Computed values

At the hybrid DFT (HSE06) level, Ra2ThO4 (P21/c, no. 14) shows a net magnetic moment μ of 0.0 μ_B/atom.
At the r2SCAN+rVV10 level, CoSeI (Pmmn, no. 59) (remark: the magnetic order is undecided) shows a net magnetic moment μ of 0.0 μ_B/atom.
At the DFT (r2SCAN) level, NaReN2 (R-3m) shows a net magnetic moment μ of 0.0 μ_B/atom.
At the r2SCAN+D4 level, Mo3B2Se9 (P-62m, no. 189) shows a net magnetic moment μ of 0.0 μ_B/atom.